Calculated properties

DFT (PBEsol) run on monoclinic ordered Hf₀.₅Zr₀.₅O₂ in No. 4, +1.5% biaxial strain in the (010) plane finished: energy relative to the unstrained cell = 6.555 meV/atom, mean in-plane stress, positive in tension = 6.492 GPa
r2SCAN+rVV10 run on hexagonal ordered AlSe₀.₅S₀.₅ in No. 187, -1.5% biaxial strain in the (0001) plane finished: energy relative to the unstrained cell = 4.648 meV/atom, mean in-plane stress, positive in tension = -2.154 GPa
PET-OMat-S (machine-learned potential) run on dhcp Al, +3% biaxial strain in the (0001) plane, other dimensions held finished: energy relative to the unstrained cell = 14.24 meV/atom, mean in-plane stress, positive in tension = 4.837 GPa
DFT (PBEsol) run on c-BP, -4.5% uniaxial strain along [111], other dimensions held finished: energy relative to the unstrained cell = 32.93 meV/atom, uniaxial stress, positive in tension = -20.92 GPa
DFT (r2SCAN) run on monoclinic BaBiO₃ in No. 12, -2.4% biaxial strain in the (010) plane finished: energy relative to the unstrained cell = 14.77 meV/atom, mean in-plane stress, positive in tension = -5.913 GPa
DFT (PBEsol) run on tetragonal In₃Ru in No. 136, -1.5% uniaxial strain along [001] finished: energy relative to the unstrained cell = 1.235 meV/atom, uniaxial stress, positive in tension = -1.147 GPa
MACE-MPA-0 (machine-learned potential) run on orthorhombic MnNbP in No. 62, -2% uniaxial strain along [010] finished: energy relative to the unstrained cell = 1.767 meV/atom, uniaxial stress, positive in tension = -2.230 GPa
DFT (PBEsol) run on rhombohedral BaO₃Ti in No. 160, +3% uniaxial strain along [0001] finished: energy relative to the unstrained cell = 7.423 meV/atom, uniaxial stress, positive in tension = 6.279 GPa
DFT (PBEsol) run on cubic CsI₆RbSn in No. 216, -0.75% biaxial strain in the (111) plane finished: energy relative to the unstrained cell = 0.393 meV/atom, mean in-plane stress, positive in tension = -0.204 GPa
EAM (force field) run on rhombohedral AgCu₂Pt in No. 166, +1.6% uniaxial strain along [0001], other dimensions held finished: energy relative to the unstrained cell = 2.320 meV/atom, uniaxial stress, positive in tension = 3.314 GPa
DFT (LDA) run on gamma-GaSe, -2% biaxial strain in the (0001) plane finished: energy relative to the unstrained cell = 7.616 meV/atom, mean in-plane stress, positive in tension = -2.661 GPa
DFT (PBEsol) run on orthorhombic LaN₂OTa in No. 69, -2% uniaxial strain along [010] finished: energy relative to the unstrained cell = 5.482 meV/atom, uniaxial stress, positive in tension = -6.707 GPa
PET-OMat-S (machine-learned potential) run on orthorhombic N₂NbV in No. 25, +1.5% biaxial strain in the (001) plane finished: energy relative to the unstrained cell = 10.09 meV/atom, mean in-plane stress, positive in tension = 10.49 GPa
rigid-ion Morse (force field) run on high-temperature clinoenstatite (MgO₃Si), +1.5% biaxial strain in the (001) plane, other dimensions held finished: energy relative to the unstrained cell = 2.833 meV/atom, mean in-plane stress, positive in tension = 2.595 GPa
DFT (PBE) run on SnGe4 in R3m, +1.2% biaxial strain in the (010) plane finished: energy relative to the unstrained cell = 2.362 meV/atom, mean in-plane stress, positive in tension = 1.269 GPa
DFT (PBEsol) run on monoclinic Br₈CdLi₃Na₃ in No. 12, +1.5% biaxial strain in the (100) plane, other dimensions held finished: energy relative to the unstrained cell = 1.656 meV/atom, mean in-plane stress, positive in tension = 0.690 GPa
PBE+D3 run on trigonal ordered GeS₁.₇₅Se₀.₂₅ in No. 156, +3% biaxial strain in the (0001) plane, other dimensions held finished: energy relative to the unstrained cell = 18.53 meV/atom, mean in-plane stress, positive in tension = 4.644 GPa
GFN1-xTB (tight binding) run on Ga5AlN6 in P31m, +1.5% biaxial strain in the (0001) plane, other dimensions held finished: energy relative to the unstrained cell = 4.216 meV/atom, mean in-plane stress, positive in tension = 3.337 GPa
DFT (LDA) run on orthorhombic ordered AlP₀.₇₅As₀.₂₅ in No. 38, -2.4% biaxial strain in the (001) plane finished: energy relative to the unstrained cell = 9.908 meV/atom, mean in-plane stress, positive in tension = -3.226 GPa
SevenNet-l3i5 (machine-learned potential) run on trigonal AlCu₂InO₄ in No. 164, +3% biaxial strain in the (10-10) plane finished: energy relative to the unstrained cell = 20.40 meV/atom, mean in-plane stress, positive in tension = 8.681 GPa
DFT (PBE) run on orthorhombic ordered Hf₀.₇₅Zr₀.₂₅O₂ in No. 38, +1.5% biaxial strain in the (001) plane finished: energy relative to the unstrained cell = 8.229 meV/atom, mean in-plane stress, positive in tension = 7.979 GPa
PET-MAD-S 1.6 (machine-learned potential) run on orthorhombic Ag₃Pd₃Sn₂ in No. 25, -2.4% biaxial strain in the (100) plane finished: energy relative to the unstrained cell = 10.60 meV/atom, mean in-plane stress, positive in tension = -4.359 GPa
DFT (PBEsol) run on rhombohedral ordered Ge₀.₂₅Si₀.₇₅ in No. 160, -1.5% biaxial strain in the (0001) plane finished: energy relative to the unstrained cell = 6.109 meV/atom, mean in-plane stress, positive in tension = -3.170 GPa
PET-OMAD-S (machine-learned potential) run on cryolite-type Cl₆Na₃Sc, -2.4% biaxial strain in the (001) plane finished: energy relative to the unstrained cell = 4.115 meV/atom, mean in-plane stress, positive in tension = -1.192 GPa
SevenNet-l3i5 (machine-learned potential) run on orthorhombic Hf₂NbO₈Zr in No. 25, +1.5% uniaxial strain along [100] finished: energy relative to the unstrained cell = 1.493 meV/atom, uniaxial stress, positive in tension = 2.796 GPa
MACE-MPA-0 (machine-learned potential) run on TaW2N3 in Amm2, -1.5% biaxial strain in the (100) plane finished: energy relative to the unstrained cell = 13.32 meV/atom, mean in-plane stress, positive in tension = -14.72 GPa
Stillinger-Weber (force field) run on hexagonal CdS in No. 186, +0.5% biaxial strain in the (10-10) plane finished: energy relative to the unstrained cell = 0.512 meV/atom, mean in-plane stress, positive in tension = 0.673 GPa
PET-OMat-S+D3(BJ) (machine-learned potential) run on rutile-type O₂Zr in No. 136, -2.25% biaxial strain in the (001) plane, other dimensions held finished: energy relative to the unstrained cell = 18.18 meV/atom, mean in-plane stress, positive in tension = -10.56 GPa
rigid-ion Morse (force field) run on orthorhombic CaO₆SrTi₂ in No. 25, -1.5% biaxial strain in the (001) plane (remark: doubtful: it relaxed to a cell whose proportions differ from the given one's by over 8%) finished: energy relative to the unstrained cell = 4.807 meV/atom, mean in-plane stress, positive in tension = -4.481 GPa
DFT (PBE) run on rhombohedral GaInS₃ in No. 161, +3% shear strain between [11-20] and [1-100] finished: energy relative to the unstrained cell = 1.284 meV/atom, shear stress = 0.650 GPa
SevenNet-l3i5 (machine-learned potential) run on S₂Se₂SnZr, 2D sheet, +2.4% biaxial strain in its plane finished: energy relative to the unstrained cell = 9.027 meV/atom, mean in-plane stress, positive in tension = 1.384 N/m
SevenNet-0 (machine-learned potential) run on trigonal CCdSSi in No. 156, -0.5% uniaxial strain along [0001] finished: energy relative to the unstrained cell = 0.307 meV/atom, uniaxial stress, positive in tension = -1.232 GPa